Simulation summary

Calculations on the elementary step CH2C(CH2)NCCH2* → CH2C(CH2)N* + CH2C* on θ-CuAl2(001) with Al termination with rev-vdW-DF2 (remark: not checked against measurements; the surface itself rearranges) yield a ΔE of reaction with adsorbates at infinite separation of -0.61 eV.

Calculations on the decomposition of surface-bound MoBr4 to surface-bound MoBr3 and Br on Mo(110) with 8.0 coadsorbed N atoms per nm² (simulation cell of 1.12 nm² in the surface plane) with RPBE//rev-vdW-DF2 (remark: this method puts whole depositions too far uphill; the layer rearranges into a higher form than its reference, and a lower one may exist; an adsorbed state may be short-lived; it may split as it lands) yield a ΔE of reaction with adsorbates at infinite separation of -0.34 eV.

Calculations on CH3CHC* dissociation to CH2CHC* + H* on Ni-terminated δ-Ni2Si(100) (cell axes ordered b < a < c) with optB88-vdW//rev-vdW-DF2 (remark: not checked against measurements) yield a ΔE of reaction with adsorbates at infinite separation of 0.34 eV.

With r²SCAN+rVV10//rev-vdW-DF2, we obtain for the reaction Ni(tmeda)Cl2* → NiCl2* + tmeda* on Ni/Si-terminated NiSi(111) (tmeda: tetramethylethylenediamine) (remark: this method puts whole depositions too far uphill; may be bound too weakly, as this method favours another spin) a ΔE of reaction with adsorbates at infinite separation of -1.36 eV.

Calculations on the etch step Cl(g) → Cl (on the site's own Si), with the surface's Ge-Si (the named bond) parted (the first reaction of Cl• near the Si-Ge back bond of (*Ge)(*Si)SiCl2; once the site has reacted with 1 Cl2; Ge in place of one of the site's Si neighbours) on Si(100)-(2×1), with one Cl on each dimer atom (1.18 nm² cell) with HSE06-D3(BJ)//r²SCAN+rVV10 with a ωB97M-V cluster correction (remark: not checked against measurements; includes the strain of a crowded layer; the path was followed in a higher electronic state; without the halogen atom's spin-orbit coupling) yield a ΔE_rxn (separated reactants → product) of -2.73 eV.

With rev-vdW-DF2, we obtain for the reaction CH2CHCHCH2* + O* → CH2CHCCH2* + OH* on Ir(111) (remark: not checked against measurements) a ΔE of reaction with adsorbates at infinite separation of -0.07 eV.

With rev-vdW-DF2 on r²SCAN+rVV10 geometries, we obtain for the reaction Si-CH3 + HCl → Si-Cl + CH4 of one molecule with one Si-CH3 bond in porous methylated silica glass (SiCOH) containing two CH3 groups per three Si (modeled by Si27C18O45H54) (a single typical 1.83 Å bond between the attacked Si (bound to 3 O, 1 C) and the leaving C (bound to 3 H, 1 Si, angles to the bond 110°, 110°, 112°)) (remark: the same calculation in r2SCAN+rVV10 missed its lab check on reaction energies; the glass is a bond-switching model) an E(reacted glass) + E(gas-phase by-product) − E(pristine glass) − E(gas-phase reactant) of -0.94 eV.

With rev-vdW-DF2, we obtain for *SiBr4 → *SiBr3 + *Br on TaSi2(10-12) (Si-terminated) (remark: not checked against measurements) a ΔE of reaction with adsorbates at infinite separation of -1.41 eV.